Within SCAN, SnSi<sub>2</sub>Ge<sub>3</sub> [#156] (+2.4% axial strain along [1-100] at fixed cross-section) is found to have an electronic density of states near the Fermi level (within about 0.2 eV) of 0.024 states/eV per atom.